clean β-Si$_3$N$_4$(0001) surface, O atom (bonded to C and Ti, and to Si of the surface; one of 2 alike) of intact adsorbed Ti(OiPr)4, at a coverage of 0.67/nm² by HSE06 ΔSCF on r2SCAN+rVV10 geometries (remark: not checked against measurements; the surface is metastable, as it has a lower form) → core-level O 1s binding-energy shift (relative to O bonded to C and Ti in gaseous Ti(OiPr)4) 2.05 eV
amorphous gallium zinc oxide with an atomic Ga:Zn ratio of 2:1, O atom (of a hydroxyl; neighbours Ga at 1.88 Å (which has 4 O), Ga at 1.88 Å (4 O); H at 1.015 Å; 1.01 Å from the defect) at interstitial H (charge +1; as a hydroxyl; nearest metals Ga at 2.4 Å, Ga at 2.6 Å, Zn at 2.6 Å, Ga at 2.6 Å and Zn at 3.2 Å) by HSE06 ΔSCF on r2SCAN geometries (remark: a learned potential made the glass; without the cell's charged background, about 0.2 eV higher per unit of positive charge) → core-level O 1s binding-energy shift (relative to its element's mean in the defect-free film) 1.49 eV
bare AlN(10-10), O atom (bonded to H and C; donating an H bond to N) of intact adsorbed hexafluoroacetylacetone (enol), coverage 1.08 per nm² by HSE06 ΔSCF on r2SCAN+rVV10 geometries (remark: not checked against measurements; at best metastable, as a reacted form is lower) → core-level O 1s binding-energy shift (relative to O bonded to H and C in gaseous Hhfac) -3.27 eV
amorphous oxide with a metal composition of In:Ga:Zn = 3:1:2, O atom (of a hydroxyl; neighbours Zn at 2.09 Å (which has 5 O), In at 2.21 Å (6 O), In at 2.39 Å (6 O); H at 0.972 Å; 0.97 Å from the defect) at interstitial H (charge -1; as a hydroxyl; nearest metals In at 2.5 Å, In at 2.6 Å, Zn at 2.6 Å, Zn at 2.7 Å and Zn at 2.7 Å) by HSE06 ΔSCF on r2SCAN geometries (remark: a learned potential made the glass; metals trap two of the electrons, and in HSE06 such forms are almost never as stable as charge +1; includes a lasting rearrangement of the glass; without the cell's charged background, about 0.2 eV higher per unit of positive charge) → core-level O 1s binding-energy shift (relative to its element's mean in the defect-free film) 1.38 eV
Si(100)-(2×1), with one F on each dimer atom, O atom (in C5H2F6O2; bonded to C, and to Si of the surface; accepting an H bond from O) of reacted hexafluoroacetylacetone (enol) (inserted into a surface Si-Si bond), coverage 0.85 per nm² by r2SCAN ΔSCF on r2SCAN+rVV10 geometries (remark: not checked against measurements; other products may be lower) → core-level O 1s binding-energy shift (relative to O bonded to C in gaseous Hhfac) -0.43 eV, initial-state part of the O 1s shift (relative to O bonded to C in gaseous Hhfac) 1.27 eV, final-state (screening) part of the O 1s shift (relative to O bonded to C in gaseous Hhfac) -1.70 eV
SiO$_2$ film on (11$\bar{2}$0)-oriented 4H-SiC, O atom (bonded to 3 Si at 1.81 to 1.84 Å; 0.4 Å from the defect's centre; 2.6 Å into the 4H-SiC from the interface) at a C vacancy (charge 0; 2.2 Å into the 4H-SiC from the interface) in a stack by r2SCAN ΔSCF on HSE06 geometries (remark: atoms' shifts narrowly missed their lab check; one small model of the interface; atoms move off their sites; includes this model's interface dipole) → core-level O 1s binding-energy shift (relative to the mean line inside the amorphous SiO2 without the defect) 0.77 eV
pristine MgO(100), O atom (bonded to H and C, and to Mg of the surface; donating an H bond to O) of intact adsorbed iPrOH, at a coverage of 0.71/nm² by r2SCAN ΔSCF on r2SCAN+rVV10 geometries (remark: not checked against measurements) → core-level O 1s binding-energy shift (relative to O bonded to H and C in gaseous iPrOH) -1.37 eV, initial-state part of the O 1s shift (relative to O bonded to H and C in gaseous iPrOH) 0.14 eV, final-state (screening) part of the O 1s shift (relative to O bonded to H and C in gaseous iPrOH) -1.51 eV
amorphous In$_3$GaZn$_2$O$_8$ capped with amorphous Al$_2$O$_3$, O atom (bonded to 1 H at 1.00 Å and 3 In at 2.23 to 2.33 Å; bonded to the added H; 5.8 Å into the amorphous In3GaZn2O8 from the interface) at an O vacancy with added 2 H (charge +4; 6.8 Å into the amorphous In3GaZn2O8 from the interface) in a stack by PBEsol ΔSCF on HSE06 geometries (remark: atoms' shifts narrowly missed their lab check; one small model of the interface; includes a wider rearrangement of the stack; an unsure alignment; the passivant doesn't stay bonded at the defect; the defect has rebonded away from its first site) → core-level O 1s binding-energy shift (relative to the same atom without the defect) 1.50 eV, initial-state part of the O 1s shift (relative to the same atom without the defect) 1.04 eV, final-state (screening) part of the O 1s shift (relative to the same atom without the defect) 0.46 eV
α-quartz GeO$_2$ (space group P3$_1$21, #152), V$_{O}$-F$_{O}$, charge -1, atom: O with 2 Ge at 1.73 to 1.82 Å, 2.8 Å from the defect by HSE06 ΔSCF on r2SCAN geometries (remark: such values missed their lab check) → core-level O 1s binding-energy shift (relative to the perfect crystal) -1.32 eV
Rh(111) (clean surface), O atom (in CO; bonded to C; O-C 1.15 Å) of reacted Cr(CO)6 (split into C4CrO4 (on Rh) and 2 × CO (on Rh)), at a coverage of 1.01/nm² by RPBE ΔSCF on r2SCAN+rVV10 geometries (remark: not checked against measurements; other products may be lower) → core-level O 1s binding-energy shift (relative to O bonded to C in gaseous Cr(CO)6, after adding the adsorbate-free surface's work function) -2.74 eV
hydroxyl-covered hexagonal La$_2$O$_3$(0001) bearing 10.0 OH groups per square nanometer, surface O atom (bonded to 4 La; 3.4 Å below the adsorbate-free surface's top heavy atom) beside reacted ClF3 (split into ClF2 (on La) and F (on La)), at a coverage of 0.83/nm² by PBEsol ΔSCF on r2SCAN+rVV10 geometries (remark: its lab check passed, but had no case like this; one of several forms of this termination; the surface is metastable, as it has a lower form; the substrate's O line converged slowly; other products may be lower; a little less sure, as it converged slowly) → core-level O 1s binding-energy shift (relative to the substrate's own line) -0.30 eV
nitrogen-containing GeO$_2$ on the (001) surface of germanium, O atom (bonded to 2 Ge at 1.74 to 1.77 Å with an angle of 128°; 3.2 Å from the defect's centre; 0.6 Å into the amorphous GeO2 from the interface) at a Ge dangling bond (backed by three Ge) with added F (charge 0; 0.7 Å into the Ge from the interface) in a stack by r2SCAN ΔSCF on HSE06 geometries (remark: atoms' shifts narrowly missed their lab check; one small model of the interface) → core-level O 1s binding-energy shift (relative to the mean line inside the amorphous GeO2 without the defect) -0.96 eV